Calculated properties

Q: What does r²SCAN give for A15 V3Co?
A: The bulk elastic modulus is 229 GPa.